- Mg3BN3 in P4/mmm, lead at the boron position (PbB), 1 out of 8: r2SCAN lattice constant a 3.106 Å, lattice constant c 8.016 Å, mean distance from the doped site to its 2 nearest neighbours 2.098 Å, change in volume per atom 3.652 %